Calculated properties

crystal  symmetry  case  theory  remark  result
a-In–Ga–Zn–O with cation ratio In:Ga:Zn = 2:1:1  -  O atom (neighbours Ga at 1.90 Å (which has 3 O), Zn at 1.91 Å (4 O), In at 2.12 Å (5 O); 2.48 Å from the defect) at an O vacancy holding one H (charge -1; as H on metal; the missing O was bonded to 1 In, 1 Ga and 1 Zn; nearest metals Ga at 1.5 Å, In at 1.8 Å, Zn at 2.1 Å, In at 3.6 Å and In at 3.6 Å)  HSE06 on r2SCAN geometries  such values missed their lab check; a learned potential made the glass; it may ionize in a larger cell; metals trap two of the electrons, and in HSE06 such forms are almost never as stable as charge +1  quadrupole coupling C_Q of ¹⁷O 4.87 MHz; field-gradient asymmetry η 0.60
β-Si3N4(0001) surface with 6.0 NH2 and 6.0 NH groups per nm²  -  N atom (in a molecule with no bond to the surface; bonded to 2 C and Ta; N-C 1.45 to 1.46 Å, N-Ta 1.98 Å) of intact adsorbed Ta(NMe2)5, adsorbate coverage of 0.67 per nm²  PBEsol ΔSCF on r2SCAN+rVV10 geometries  its lab check passed, but had no case like this  core-level N 1s binding energy (from the vacuum level of the adsorbate-free surface, calibrated to one measured line) 402.46 eV; core-level N 1s binding-energy shift (relative to the substrate's own line) 1.91 eV
diamond(100)-(2×1):H, one H on each dimer atom  -  etch step (*C)CH3 + H(g) → *C• + CH4(g) (H• breaking the last C-C back bond; once the site has reacted with 2 H2), simulation cell with a 1.01 nm² cross-section parallel to the surface  transition-state theory on ωB97M-V//r2SCAN+rVV10  r2SCAN+rVV10 missed its lab check on barriers; semilocal DFT tends to lower or remove radicals' barriers  log10 of the rate of crossing the barrier in s⁻¹ (from the gas at 1 Torr, per free site, 25 °C) -6.7; log10 of the rate of crossing the barrier in s⁻¹ (from the gas at 1 Torr, per free site, 250 °C) -1.4; log10 of the rate of crossing the barrier in s⁻¹ (from the gas at 1 Torr, per free site, 600 °C) 1.4
6-layer stack of MoS2 in AbA BcB CaC AbA BcB AbA stacking  -  stacking listed bottom to top, anions in uppercase  rev-vdW-DF2  not checked against measurements  theoretical band gap 0.8 eV
molybdenum disilicide  I4/mmm, no. 139  interstitial Si (Si(i))  RPBE  not checked against measurements; may not be converged with the cell's size  effective formation energy (stoichiometric crystal at 300 °C) 4.87 eV
free monolayer of h-BN  -  recoil ejection of B from the surface, kick 50° from the outward normal at a random open azimuth to the B atom, which has 3 B-N bonds to the surface and is outermost, 4.06 nm² cell at 0 K  HSE06 on r2SCAN geometries  not checked against measurements  frozen-atom removal energy (to take neutral B far away with every atom frozen) 17.37 eV
wurtzite GaN  P63mc  Tc on Ga's site, charge +1, spin 1/2, about Cs symmetry, nucleus: Ga with 4 N at 1.93 to 1.98 Å, 3.15 Å from the atom with the most spin, mean of 4 alike  r2SCAN on HSE06 geometries  the isotropic part lacks core polarization; in a test radical the isotropic part was over 25% off the all-electron value  isotropic ⁶⁹Ga hyperfine coupling a 24.2 MHz; axial ⁶⁹Ga hyperfine coupling b (A∥ = a + 2b) 2.00 MHz
layered hexagonal phase of AlN containing zinc at 8.33% and hafnium at 8.33% of the cation sites, constrained to stay flat  -  epitaxially strained to the (0001) plane of the wurtzite phase at -1% biaxial strain, single Al40Zn4Hf4N48 SQS  HSE06 on r2SCAN+rVV10 geometries  this method missed its lab check  theoretical band gap (counting any defect levels) 3.3 eV
amorphous InGaZnO4 cooled from the melt at 270 K/ps  -  interstitial H (charge -1; with two electrons trapped on metals)  DFT-r2SCAN  not checked against measurements; a learned potential made the glass; without the cell's charged background, about 0.2 eV higher per unit of positive charge; with the core hole its sign may differ; some sites may ionize in a larger cell; some sites aren't minima in HSE06; most sites include a lasting rearrangement of the glass; most sites are probably less stable than at charge +1  initial-state O 1s binding-energy shift (averaged over the O other than a hydroxyl's within 4 Å of the defect, relative to the same atoms without it, mean over 34 sites) -0.05 eV; initial-state O 1s binding-energy shift (averaged over the O other than a hydroxyl's within 4 Å of the defect, relative to the same atoms without it, lowest of 34 sites) -0.31 eV; initial-state O 1s binding-energy shift (averaged over the O other than a hydroxyl's within 4 Å of the defect, relative to the same atoms without it, highest of 34 sites) 0.21 eV
amorphous Ni2Si  -  melt-quenched, begun with parallel moments  LDA on PBEsol geometries  a learned potential made the glass  density of states at the Fermi level 0.50 states/(eV atom); energy above the Pnma crystal 0.145 eV/atom
iridium monosilicide  Pnma, no. 62  Mg incorporated on the Ir sublattice (MgIr), element-rich limits at μ_i = μ_i(pure element) or where a vacancy formation energy reaches zero, other compounds neglected  RPBE on r2SCAN geometries  not checked against measurements  solution energy (Ir-rich, Mg from bulk Mg) 0.66 eV; solution energy (Si-rich, Mg from bulk Mg) -0.67 eV
bare, unpassivated (100) TiN  -  W atom (in F4W; bonded to 4 F, and to N and 2 Ti of the surface) of the adsorbed product of the step WF5* → WF4* + F* (earlier: WF6 dissociates at its bond to F), adsorbate coverage of 0.86 per nm²  PBEsol ΔSCF on r2SCAN+rVV10 geometries  its lab check passed, but had no case like this; its calibration, in a metal, may not carry over; the product may have lower forms; less sure for a transition metal in a compound  core-level W 4f7/2 binding energy (from the Fermi level, calibrated to one measured line) 32.26 eV
gas-phase ion-pair formation e⁻ + Mo(acac)3 → Mo(acac)2⁺ + acac⁻ + e⁻  -  acac: acetylacetonato  ωB97M-V//ωB97X-D3(BJ)  not checked against measurements  thermochemical threshold energy at 0 K 7.30 eV
rutile titanium dioxide  -  Os incorporated on the Ti sublattice (OsTi), total spin moment of 1 μB in the +3 charge state and 2 μB in the +2 charge state  r2SCAN + one-dimensional multiphonon theory with HSE06 coupling  depends on the cell's size; from an extrapolated curve; other routes probably dominate; such values missed their lab check badly, and real capture can be far faster  direct multiphonon capture cross-section at 300 K (electron capture at charge +3) 5.4e-21 cm²
H_i near the interfaces of the Hf0.5Zr0.5O2/SiO2/Si(001) stack  -  3.1 Å into the amorphous Hf0.5Zr0.5O2 from interface 2, the first interface of SiO2 with Hf0.5Zr0.5O2, bonded to 1 O at charge +1, bonded to 2 Hf + 1 Zr at charge -1, Fermi level at the VBM of Si, against H2 molecules  HISS  one site in one model; not checked against measurements  formation energy (charge +1) -1.08 eV; formation energy (charge -1) 1.69 eV
the reaction SiH2I2* → SiH2I* + I* on Si-terminated PtSi(011) (axes b < a < c) precovered with 17.7 Pt per nm²  -  1.58 nm² cell  harmonic transition-state theory on rev-vdW-DF2  this method missed its lab check on clean surfaces' barriers; the surface itself rearranges; an adsorbed state may be short-lived; the saddle is mainly another motion than the bond's breaking; further bonds break past the saddle  log10 of the backward rate constant in s⁻¹ (300 °C, per site at unit coverages) -2.3
gaseous InMe(Me-amd)  -  name: (N,N'-dimethylacetamidinato)(methyl)indium  G0W0@ωB97X-D3(BJ)//ωB97X-D3(BJ)  not checked against measurements  binding energy of occupied level 25 (counted from the highest, with levels of like energy grouped) 29.0 eV
the aqueous cleavage of the Ti-O bond of Ti(OH)3-OTi(OH)3 (a cluster model of TiO2) by F⁻  -  3 further explicit waters, etchant at 1 mol/L, a path on which the metal first binds the new group  ωB97M-V/SMD//B3LYP-D4  this method missed its lab check; includes the metal's uptake of water; the metal may hold too few waters; forms with a further bridge, which can be much lower, were left out  Gibbs energy of the first transition state relative to the separated reactants (Ti-F forms, 25 °C) 15.1 kJ/mol; Gibbs energy of the second transition state relative to the separated reactants (Ti-O breaks, 25 °C) 26.0 kJ/mol; Gibbs energy of the product complex relative to the separated reactants (25 °C) 4.6 kJ/mol
Si0.5Ge0.5(100) fully covered by OH–Si–Ge–H dimers, with the adsorbates on alternating sides of the row  -  etch step (*Ge)2(*GeH)Si(OH) + H2O(g) → (*Ge)2Si(OH)2 + *GeH2 (H2O breaking the Si-Ge dimer bond), reacting Si: initial d(Si-O) = 1.66 Å, d(Si-Ge) = 2.39, 2.39, 2.46 Å, 2.46 Å bond broken, 1.22 nm² supercell  transition-state theory on rev-vdW-DF2//r2SCAN+rVV10  r2SCAN+rVV10 missed its lab check on barriers; one random arrangement of the alloy  log10 of the rate of crossing the barrier in s⁻¹ (from the gas at 1 Torr, per free site, 25 °C) -9.7; log10 of the rate of crossing the barrier in s⁻¹ (from the gas at 1 Torr, per free site, 250 °C) -4.6; log10 of the rate of crossing the barrier in s⁻¹ (from the gas at 1 Torr, per free site, 600 °C) -1.8; log10 of the rate constant of crossing the barrier in s⁻¹ (from the adsorbed state, 25 °C) -7.7; log10 of the rate constant of crossing the barrier in s⁻¹ (from the adsorbed state, 250 °C) 1.0; log10 of the rate constant of crossing the barrier in s⁻¹ (from the adsorbed state, 600 °C) 5.6
a-In–Ga–Zn–O with cation ratio In:Ga:Zn = 1:2:1  -  Ga atom (bonded to 4 O; 3.04 Å from the defect) at an O vacancy (charge +2; the missing O was bonded to 2 Ga and 1 Zn; nearest metals Zn at 2.1 Å, Ga at 2.3 Å, Ga at 2.9 Å, Ga at 3.0 Å and Zn at 3.7 Å)  LAK on r2SCAN geometries  such values missed their lab check; a learned potential made the glass  quadrupole coupling C_Q of ⁷¹Ga 31.9 MHz
amorphous indium-gallium oxide (1:1 In:Ga)  -  O atom (bonded to 4 In; 3.56 Å from the defect) at an O vacancy holding one H (charge -1; as H on metal; the missing O was bonded to 4 In; nearest metals In at 2.0 Å, In at 2.1 Å, In at 2.3 Å, In at 2.4 Å and In at 3.8 Å)  HSE06 on r2SCAN geometries  such values missed their lab check; a learned potential made the glass; it may ionize in a larger cell; metals trap two of the electrons, and in HSE06 such forms are almost never as stable as charge +1  quadrupole coupling C_Q of ¹⁷O 2.21 MHz
near-interface H interstitial in Si3N4/Si(111)  -  host a-Si3N4, depth from interface 2: 0.1 Å, bonded neighbors: 1 N at q = +1, 1 Si at q = -1  HISS  one site in one model; the same calculation in HSE06 missed its lab check  effective correlation energy U (charge 0) 0.32 eV
substitutional N on the O site in amorphous Ga-Zn-O (Ga:Zn = 1:1)  -  O site, originally CN = 3 with r(O–Ga) = 1.85, 1.89 Å and r(O–Zn) = 1.97 Å, E_C − E_F = 0, w.r.t. ½N2 and ½O2  HISS  a learned potential made the glass; not checked against measurements, and a related check on crystals missed; a single hole may be bound too weakly; one site in one model  formation energy (charge 0) 4.76 eV
surface reaction cyclo[CH2CH2CH2CH2CH2CH2CHCH](ads) → cyclo[CH2CH2CH2CHCH2CH2CHCH](ads) + H(ads) on Pt(111)  -  -  rev-vdW-DF2  not checked against measurements  reaction energy (each species adsorbed separately) 0.01 eV
Si–O bond cleavage in the silicon oxynitride cluster model Si(NH2)2(OH)-OSiH3 by H2F3⁻ in aqueous solution  -  3 additional explicit H₂O, etchant at 1 mol L⁻¹, associative reaction path  ωB97M-V/C-PCM//B3LYP-D4  this method missed its lab check  Gibbs energy of the third intermediate relative to the separated reactants (adduct, 25 °C) -77.6 kJ/mol; Gibbs energy of the fourth transition state relative to the separated reactants (Si-O breaks, 25 °C) 15.7 kJ/mol; Gibbs energy of the product complex relative to the separated reactants (25 °C) -47.9 kJ/mol
a single Ag adatom on Ta(110) under 1.5% of biaxial tension  -  -  DFT-PBEsol  the same calculation in r2SCAN+rVV10 missed its lab check on metal adatoms  adsorption energy from the free atom (negative if bound) -3.379 eV
gaseous SeCl(NH2)  -  name: amidochloroselenium  binary-encounter-Bethe (BEB) theory on G0W0 levels//ωB97X-D3(BJ)  not checked against measurements  electron-impact ionization rate coefficient (Maxwellian electrons, kT = 2 eV) 4.1e-16 m³/s; electron-impact ionization rate coefficient (Maxwellian electrons, kT = 3 eV) 3e-15 m³/s; electron-impact ionization rate coefficient (Maxwellian electrons, kT = 5 eV) 1.8e-14 m³/s; electron-impact ionization rate coefficient (Maxwellian electrons, kT = 10 eV) 8.3e-14 m³/s
amorphous indium-zinc oxide (1:1 In:Zn)  -  Zn atom (bonded to 4 O; 3.90 Å from the defect) at an O vacancy (charge +2; the missing O was bonded to 4 In; nearest metals In at 2.3 Å, In at 2.5 Å, In at 2.7 Å, In at 2.8 Å and Zn at 3.1 Å)  DFT-r2SCAN  not checked against measurements; a learned potential made the glass; includes a lasting rearrangement of the glass; without the cell's charged background, about 0.2 eV higher per unit of positive charge; with the core hole its sign may differ  initial-state Zn 1s binding-energy shift (relative to its element's mean in the defect-free film) -0.15 eV; initial-state Zn 1s binding-energy shift (relative to the same atom without the defect) -0.33 eV
(10-10) face of AlN with one F adsorbed on each topmost Al site and one H on each topmost N site  -  etch step *Al + *NH2 + HF(g) → *Al-F + NH3(g) (HF turning NH2 into NH3; once the site has reacted with 1 HF), computational cell spanning 0.93 nm² in the surface plane  r2SCAN+rVV10  -  zero-point correction to the adsorption energy before reaction 0.08 eV; zero-point correction to the reaction energy (from the separated reactants to the separated products) -0.01 eV
HfO2  Pca21  Sr on Hf's site next to Ta on Hf's site, charge 0, spin 1/2, about C1 symmetry, nucleus: O with 1 O at 2.08 Å, 2 Hf at 2.08 Å and 1 Sr at 2.32 Å, with the most spin  DFT-HSE06  this charge is never the stable one; the electron may be partly the host's own  principal ¹⁷O hyperfine value (smallest in size) 41.6 MHz; principal ¹⁷O hyperfine value (middle in size) 42.7 MHz; principal ¹⁷O hyperfine value (largest in size) -249 MHz; core-polarization part of the isotropic ¹⁷O hyperfine coupling 83.1 MHz
H2O2 cleavage of the Si–N bond in Si(NH2)3–N(SiH3)2 (Si3N4 cluster model) in aqueous solution, without O–O bond scission  -  associative alternative to the lowest reaction path identified, at 1 M etchant with 3 more explicit waters  r2SCAN-D4/SMD//B3LYP-D4  this method missed its lab check; ωB97M-V's Si-N barriers are far below those from measured etch rates  Gibbs energy barrier at 25 °C (largest rise from the reactants or any minimum reached first) 82.5 kJ/mol
Si dangling bond with two Si and one O back bonds near the Si(001)/HfO2 interface  -  0.4 Å into the Si from interface 1, the upper (001) face of Si against HfO2, total charge -1, reaction: Si-H → H in one of that atom's back bonds  DFT-r2SCAN  one path at one site in one model; a carrier stays in the bands, so the reacting atoms have another charge; the same calculation in HSE06 missed its lab check  forward barrier 1.85 eV; reverse barrier 0.05 eV; reaction energy (final less initial state) 1.80 eV